LaSnSbO6 (P-31c)
functional: MACE-MPA-0 (machine-learned potential)
Hill shear modulus: 53.71 GPa
E_VRH: 140.8 GPa
highest zone-center phonon frequency of the computed cell: 637.7 cm⁻¹
ΔE vs. P312 order: -1.170 meV per atom
VRH Poisson's ratio: 0.310
vL (polycrystal): 5.704 km s⁻¹

NiPdAuZn3 (I4/mmm, No. 139), +1.5% biaxial strain in the (110) plane, other dimensions held
functional: HSE06 hybrid DFT
N(E) within ~0.4 eV of EF: 0.240 states/eV per atom
strain-induced change in total energy: 5.839 meV per atom
direction-averaged in-plane stress σip (positive for tension): 4.320 GPa